crystal; space group; functional; result
KLiBe2F6; C2/c; r2SCAN; "electron effective mass me* at 7° to [10−1] 0.61 m_e; electron effective mass perpendicular to that direction 0.64 m_e"
Cd4AsTe2I; I-42m; r2SCAN+rVV10; "electron effective mass in the ab plane 0.10 m_e; effective electron mass in the c direction 0.11 m_e"
VFr2SeS2; C2/m; r2SCAN+rVV10; "electron effective mass at 8° from c* 3.5 m_e; electron mass 8° off the a-axis 7.0 m_e; electron effective mass along [010] 14 m_e"
NaAuPaTe3; P21/m; r2SCAN+rVV10; "electron effective mass perpendicular to the bc plane 0.56 m_e; electron effective mass along [010] 1.7 m_e; effective electron mass in the c direction 1.9 m_e"
ordered Ba0.5Sr0.5AgSF; P4mm; r2SCAN; "electron effective mass in the ab plane 0.38 m_e; effective electron mass in the c direction 0.55 m_e"
SrLa3Ti4O12; P1; r2SCAN+U; "electron mass 4° off the c-axis 1.2 m_e; electron effective mass me* at 5° to [1−10] 2.0 m_e; electron effective mass me* at 2° to [110] 6.8 m_e"
UP2S6; P42/m; r2SCAN+rVV10; "electron effective mass in the ab plane 3.7 m_e; effective electron mass in the c direction 5.3 m_e"
CeNa2SbS4; P2/m; r2SCAN; "electron effective mass along [010] 0.23 m_e; effective electron mass in the c direction 0.70 m_e; electron effective mass perpendicular to the bc plane 1.5 m_e"